Calculated properties

With r²SCAN molecular dynamics, we obtain for one impact of a neutral 15 eV Ar atom on bare MgO(100) (incident along the normal, aimed at a point 0.1 Å from the highest atom, which is O, on a line that passes 0.09 Å from O at the top and 0.10 Å from Mg 2.1 Å below the top, slab at 0 K, depths below the host's highest atom, negative above it) (remark: one trajectory, not a mean) a nearest-neighbor distance of the projectile at t = 1.3 fs of 3.54 Å, a nearest-neighbor distance of the projectile at t = 8.9 fs of 2.89 Å, a nearest-neighbor distance of the projectile at t = 16.7 fs of 2.27 Å, a nearest-neighbor distance of the projectile at t = 25.2 fs of 1.81 Å, a nearest-neighbor distance of the projectile at t = 27.3 fs of 1.80 Å and a nearest-neighbor distance of the projectile at t = 52.2 fs of 2.08 Å.

With r²SCAN molecular dynamics, we obtain for one impact of a neutral 25 eV Ar atom on α-cristobalite SiO2(101) with 4.9 Si-H per nm² (incident along the normal, on a line that passes 0.66 Å from H 0.8 Å above the top and 1.16 Å from Si 0.5 Å below the top, slab at 0 K, depths below the host's highest atom, negative above it) (remark: one trajectory, not a mean) a depth of the impinging particle after 41.8 fs of simulation time of 0.03 Å, a depth of the impinging particle after 42.9 fs of simulation time of 0.08 Å, a depth of the impinging particle after 94.3 fs of simulation time of -0.11 Å, a depth of the impinging particle after 115.3 fs of simulation time of -0.53 Å, a depth of the impinging particle after 136.3 fs of simulation time of -0.98 Å and a depth of the impinging particle after 178.3 fs of simulation time of -1.94 Å.

Calculations on the 4H-SiC(000$\bar{1}$) surface with every top C atom bearing one H, once 3.1 HF/nm² have been adsorbed (surface unit cell of 0.98 nm²) with RPBE//r²SCAN+rVV10 (remark: a rebuilt layer, which a real surface needn't reach; on the hexagonally stacked one of this polytype's two terraces; r2SCAN+rVV10 missed its lab check on level shifts) yield a shift of the vacuum level from the unmodified surface, relative to the potential deep in the slab of 0.83 eV.

With RPBE//rev-vdW-DF2, we obtain for the surface reaction HCHO_ads → CH$_2$_ads + O_ads on Mo(110) with 10.7 × 10¹⁴ cm⁻² of preadsorbed F (1.12 nm² surface supercell) (remark: the layer rearranges into a higher form than its reference, and a lower one may exist; the layer has a lower arrangement that the search missed) a transition-state energy relative to the adsorbed reactant of 0.53 eV and a reverse barrier referenced to the products adsorbed separately of 1.81 eV.

Calculations on an O atom (bonded to 2 In and 1 Ga at 1.89 to 2.10 Å) in amorphous In-Ga-Zn oxide (In:Ga:Zn = 3:2:1) (defect-free, quenched sample 7) with LAK on r²SCAN geometries (remark: such values missed their lab check; a learned potential made the glass) yield a ¹⁷O C_Q of 3.38 MHz.

Calculations on polar orthorhombic Hf$_{0.75}$Zr$_{0.25}$O$_2$ (space group 29) with cation-site Gd at 6.25% and compensating O vacancies on 1.56% of the O sublattice (no applied stress, one quasirandom Hf$_{23}$Zr$_7$Gd$_2$O$_{63}$ supercell, single-domain homogeneous reversal, Pbcm-mediated, O crossing from one side of the cation planes to the other) with DFT (r2SCAN) (remark: the same calculation in r2SCAN+rVV10 missed its lab check; real films switch at far lower fields) yield an intrinsic E$_c$ from the steepest slope of the path (forward) of 18.6 MV/cm and a homogeneous-switching coercive field from the path's steepest slope, backward of 17.9 MV/cm.

Calculations on a defect pair of an arsenic antisite on the gallium site and a beryllium-for-gallium substitution in GaAs (charge 0, spin 1/2, about Cs symmetry, nucleus: Ga with 4 As at 2.45 to 2.46 Å, 14.16 Å from the atom with the most spin) with r²SCAN on HSE06 geometries yield an atomic spin population (Voronoi partitioning) of 0.005 electrons.

With rev-vdW-DF2, we obtain for the band of the antisymmetric C-H stretch of CH3 bonded to C (2 modes per cell) at the reacting site after the step Ru(EtCp)2 → C14H17Ru* + H* (Ru(EtCp)2 dissociates at a C-H bond of an ethyl's CH3) on adsorbate-free Ir(111) (1.0 nm² supercell) (remark: such values missed their lab check in r2SCAN+rVV10; the product may have lower forms) a harmonic freq. (intensity-weighted avg.) of 2988 1/cm.

With PW6B95-D3(BJ)//ωB97X-D3(BJ), we obtain for the pre-reaction complex of the gas-phase insertion ReCl$_5$ + SiH$_2$ → Re(SiH$_2$Cl)Cl$_4$ (triplet spin state) (remark: not checked against measurements; strong spin-orbit coupling is left out) a ΔH_298 with respect to the isolated reactants of -129.7 kJ mol⁻¹.

Calculations on In(CH3)3 adsorbed on the clean GaSb(110) surface (coverage 0.63 per nm², reacted: split into InC2H6 (on Sb) and CH3 (on Ga), 1 In-C bond opened) with r²SCAN+rVV10 yield an E$_{ads}$,nl (nonlocal dispersion part of the adsorption energy) of -0.44 eV.

Calculations on Si on La's site in hexagonal La2O3 in P-3m1 (charge -1, Cs symmetry) with HSE06 at r²SCAN's lattice (remark: the structure may be metastable in r2SCAN) yield a mean separation of the defect's silicon atom from 2 neighbouring oxygen atoms of 1.725 Å.

With DFT (r2SCAN), we obtain for an O vacancy with added H near the interface of Al2O3 on GaN(0001) (2.7 Å into the amorphous Al2O3 from interface 1, the Ga face, (0001), of GaN against Al2O3) (remark: one site in one model; the passivant doesn't stay bonded at the defect; includes a wider rearrangement of the stack; its depth differs with its charge; the same calculation in HSE06 missed its lab check) a (+3/+1) charge transition level above the VBM of GaN of 1.58 eV.

With r²SCAN+rVV10, we obtain for a C atom (in C4H11O3Si; bonded to 3 H and C; one of 2 alike) of the adsorbed product of the step O-Si(OEt)3* + H2O → O-Si(OH)(OEt)2* + EtOH (earlier: Si(OEt)4 binds at O-H and loses OEt as EtOH) on hydroxylated monoclinic HfO2(-111), with 2.3 terminal OH and 2.3 bridging OH per nm² (coverage 0.76 per nm²) (remark: the product may have lower forms) a d(C–H) of 1.09 Å, a C–C bond length of 1.51 Å and a vertical offset Δz from the highest non-H atom of the pre-adsorption surface of 2.2 Å.

Calculations on the etch step (*Ge)SiCl3 + Cl(g) → *Ge• + SiCl4(g) (Cl• breaking the last Si-Ge back bond, from the Si side; once the site has reacted with 2 Cl2) on Cl-terminated Si$_{0.5}$Ge$_{0.5}$(100)-(2×1) surface with one Cl per dimer atom (at a site where one Si atom starts bonded to Cl at 2.07, Cl at 2.07, Cl at 2.09, Cl at 2.68, Ge at 2.55 Å, 1.22 nm² cell) with transition-state theory on HSE06-D3(BJ)//r²SCAN+rVV10 (remark: this method missed its lab check on barriers; includes the strain of a crowded layer; one random arrangement of the alloy; semilocal DFT tends to lower or remove radicals' barriers) yield a log10 of the surface reaction rate constant in s⁻¹ at 25 °C, from the adsorbed state of 3.1, a log10 of the surface reaction rate constant in s⁻¹ at 250 °C, from the adsorbed state of 7.1 and a log10 of the surface reaction rate constant in s⁻¹ at 600 °C, from the adsorbed state of 9.3.

With PBE0-D3(BJ)//ωB97X-D3(BJ), we obtain for the post-reactive complex for NbF$_5$ + In(CH$_3$)$_3$ → Nb(CH$_3$)F$_4$ + In(CH$_3$)$_2$F (ligand exchange, gas phase) (2S+1 = 1) (remark: not checked against measurements) a ΔH_298 with respect to the isolated reactants of -91.6 kJ mol⁻¹.

With PBEsol on HSE06 geometries, we obtain for Ta on Al's site in wurtzite AlN in P63mc (charge 0, spin 1, about C3v symmetry, nucleus: N with 3 Al at 1.87 to 1.88 Å and 1 Ta at 2.21 Å, 2.21 Å from the atom with the most spin) an a$_{iso}$(¹⁴N) of -2.64 MHz, a nitrogen-14 anisotropic hyperfine parameter (A∥ − a)/2 of -0.77 MHz, a ¹⁴N quadrupole coupling constant e²qQ/h of 0.51 MHz and an atomic spin population (Voronoi partitioning) of 0.089 electrons.

Calculations on an N atom (in C6H18N3Zr; bonded to 2 C and Zr; one of 3 alike) of reacted Zr(NMe2)4 (split into C6H18FN3Zr (with F from the slab, with no bond to the surface) and C2H6N (on Si)) on β-phase Si$_3$N$_4$(0001) with F and NH densities of 6.0 and 6.0 per nm² (at a coverage of 0.67/nm²) with HSE06 ΔSCF on r²SCAN+rVV10 geometries (remark: its lab check passed, but had no case like this; other products may be lower) yield a N 1s core ionization energy (relative to the vacuum level of the surface with no adsorbate, calibrated using one experimental peak) of 403.31 eV and a ΔE$_B$(N 1s) relative to the substrate line of 0.52 eV.

Calculations on the removal of one surface atom as NO(g) on cubic-phase TaN (100) surface, bare before adsorption, with 10.4 × 10¹⁴ O atoms/cm² adsorbed (surface unit cell of 0.77 nm²) with r²SCAN+rVV10 (remark: not checked against measurements; a lower structure may exist; a rebuilt layer, which a real surface needn't reach; an upper bound; r2SCAN+rVV10's magnetism here may be an artefact; the slab may be too thin; the starting surface has a lower form) yield a lowest-energy removal cost among the sites examined, any ligands taken off the surface of 8.36 eV.

Calculations on interstitial zirconium in baddeleyite (ZrO$_2$) (spin state with total moment 0 μB for defect charge +4 and 1 μB for defect charge +3) with hybrid DFT (HSE06) (remark: an unsure charge correction; the host also self-traps holes; such barriers missed their lab check, and real ones can be far lower) yield a classical barrier to hole trapping by the defect in charge state +3, from configuration-coordinate curves of 1.53 eV and a Marcus-theory energy barrier to hole capture, initial charge +3 of 1.35 eV.

With PBE0-D3(BJ) on r²SCAN+rVV10 geometries, we obtain for the reaction Si-O + H2S → Si-SH + H-O of one molecule with one Si-O bond in amorphous HfSiO4 (at one 1.66 Å bond picked as typical, with the attacked Si bonded to 4 O, and the leaving O to 1 Si and 2 Hf at angles of 100° and 101° to the bond) (remark: the same calculation in r2SCAN+rVV10 missed its lab check on reaction energies; a learned potential made the glass; other bonds change too; the search is unsure in glasses with a metal) a ΔE$_r$ with respect to the isolated gas molecule and the empty glass host (exothermic if < 0) of 1.28 eV.

With rev-vdW-DF2, we obtain for C$_2$H$_5$* → CH$_3$CH* + H* on Al/Cu-terminated θ-CuAl$_2$(101) (remark: this method missed its lab check) a transition-state energy relative to the adsorbed reactant of 1.26 eV.

With TASK, we obtain for an O vacancy with added NH near the interface of amorphous SiO2 on amorphous InGaZnO4 (model 2) (2.3 Å into the amorphous InGaZnO4 from interface 1) (remark: one site in one model; a metastable level in HSE06; the glass itself may hold the carrier; the passivant doesn't stay bonded at the defect; the defect moves or rebonds away from this site; includes a wider rearrangement of the stack; an unsure charge correction; the same calculation in HSE06 missed its lab check) an E$_t$ − E$_v$ (+5/+4), a-InGaZnO$_4$ of 0.92 eV and an E$_t$ − E$_v$ (+4/+3), a-InGaZnO$_4$ of 0.24 eV.

With HSE06 on r²SCAN geometries, we obtain for a metal with a share of the trapped electrons at an O vacancy holding one H (charge -1; with two electrons trapped on metals) in amorphous oxide of In and Ga in the atomic ratio 3:1 (remark: such values missed their lab check, which had only other elements; a learned potential made the glass; most sites may ionize in a larger cell; some sites aren't minima in HSE06; some sites include a lasting rearrangement of the glass; most sites are probably less stable than at charge +1) a mean magnitude of the ¹¹⁵In quadrupolar coupling constant C_Q over the 6 sites coordinated by 5 O of 154 MHz.

With HISS, we obtain for interstitial O atom in the vicinity of the a-Al$_2$O$_3$/a-SiO$_2$ interface (in a-SiO$_2$, 0.1 Å from interface 2, nearest neighbours 1 Al + 1 O (q = +1) and 3 Al (q = -2), E$_F$ at the top of the a-Al$_2$O$_3$ valence band, vs. O$_2$ molecules) (remark: one site in one model; not checked against measurements) an E^f (q = 0) of 0.81 eV, an E^f (q = -1) of 3.57 eV and an E^f (q = -2) of 5.25 eV.

With PBE0-D3(BJ)/SMD//B3LYP-D4 with no outer waters, we obtain for the aqueous conversion of [Zr(H3SiO4)(OH)2(H2O)3]⁺ (distorted octahedral, singlet, ligand bound by 1 O, protonated at O ×3) to [Zr(H3SiO4)(OH)2(H2O)4]⁺ (pentagonal bipyramidal, singlet, ligand bound by 1 O, protonated at O ×3) (balanced by liquid water; ligand, in any protonation state: silicate) (remark: not checked against measurements) a ΔG°(25 °C) of 39.1 kJ mol⁻¹.

Calculations on the gas-phase abstraction Ta(N(CH3)2)5 + CH3 → Ta(CH3NCH2)(N(CH3)2)4 + CH4 with ωB97M-V//ωB97X-D3(BJ) yield an Eckart tunnelling correction κ for the highest-energy TS at 100 °C of 4.3, an Eckart tunnelling correction κ for the highest-energy TS at 200 °C of 2.4, an Eckart tunnelling correction κ for the highest-energy TS at 300 °C of 1.8 and an Eckart tunnelling correction κ for the highest-energy TS at 400 °C of 1.5.

With HSE06 on r²SCAN geometries, we obtain for cubic SrTiO$_3$ (Pm-3m) with Ta/(Ta+Ti) = 12.5% (2.1×10²¹ cm⁻³) (regularly spaced neutral dopants, constrained to the pristine r2SCAN cell, no SO coupling) (remark: not checked against measurements; forms that distort the whole host were lower) a penetration of the Fermi level into the conduction band of 0.279 eV.

With r²SCAN+rVV10//rev-vdW-DF2, we obtain for the reaction C2H5* → C2H4* + H* on Al-terminated Al3Ta(110) precovered with 4.3 C2H5 per nm² (1.4 nm² surface supercell) (remark: the same calculation in rev-vdW-DF2 missed its lab check on clean surfaces' barriers; it binds differently on the clean surface) a ΔE$_{TS}$ relative to the clean surface (gas-phase reference for both) of 0.12 eV.

Calculations on a defect pair of a fluorine-for-oxygen substitution and an interstitial hydrogen atom in α-SnO (charge 0, C2 but nearly C2v symmetry, local vibrational mode: the highest of 3) with DFT (r2SCAN) yield a Δω$_{harm}$ (H→D at the defect) of -412.1 1/cm and a harmonic frequency ratio r = ω(H)/ω(D) for deuterium substitution of the defect's hydrogen of 1.408.

With optB86b-vdW on r²SCAN geometries, we obtain for vacancy-assisted silicon migration in cubic NbC in Fm$\bar{3}$m, #225 (substituting for Nb, as a complex with a vacant Nb site) (remark: not checked against measurements) a solute–vacancy binding enthalpy at 0 K (positive when the pair is bound) of 0.02 eV.

With DFT (r2SCAN), we obtain for Mg and Si co-doped wurtzite AlN (16.7% and 16.7% of cation sites, respectively) (ε = 0% (biaxial), (0001) film, Al$_{32}$Mg$_8$Si$_8$N$_{48}$ SQS supercell, collective wurtzite-to-wurtzite inversion via the layered-hexagonal geometry) (remark: the same calculation in r2SCAN+rVV10 missed its lab check; real films switch at far lower fields) an intrinsic E$_c$ from the steepest slope of the path (forward) of 39.3 MV/cm and a homogeneous-switching coercive field from the path's steepest slope, backward of 39.4 MV/cm.

Calculations on hexagonal CdS in P6$_3$mc, #186 (wurtzite-type, sheared along [$\bar{1}$2$\bar{1}$0] on (10$\bar{1}$0) with the remaining stresses relaxed to zero) with DFT-PBEsol yield a true shear stress at a shear strain of 21% of 2.63 GPa, a true shear stress at a shear strain of 24.5% of 2.75 GPa, a true shear stress at a shear strain of 28% of 2.72 GPa and a true shear stress at a shear strain of 31.5% of 2.53 GPa.